Computed values

DFT (LDA) run on InGaCl6, isolated sheet finished: average two-dimensional elastic modulus E2D = 23.65 N/m